{"compound": "Ge2O3Zn", "space_group": "C2/m", "method": "r²SCAN", "directionally averaged hole effective mass (harmonic mean) [mₑ]": 1.197}
{"compound": "C3Si5", "space_group": "C2/c", "method": "GGA-PBE", "directionally averaged hole effective mass (harmonic mean) [mₑ]": 0.411}
{"compound": "KLaS4Si", "space_group": "P2_1/m", "system": "+2.4% biaxial strain in the (001) plane, other dimensions held", "method": "r²SCAN", "directionally averaged hole effective mass (harmonic mean) [mₑ]": 0.928, "strain energy [meV/atom]": 6.266, "mean biaxial stress (tension positive) [GPa]": 1.591}
{"compound": "paraelectric lithium metaniobate", "space_group": "R-3c", "system": "at 10 GPa", "method": "GGA-PBE", "remark": "doubtful", "directionally averaged hole effective mass (harmonic mean) [mₑ]": 0.828}